formula	space group	functional	density of electronic states g(E) within roughly 0.2 eV on either side of the Fermi level [states/eV per atom]	spin polarisation near the Fermi level [%]	maximum site-projected spin moment [μ_B]
MoVP2F2	P-6m2, No. 187	rev-vdW-DF2	0.749	36.28	0.450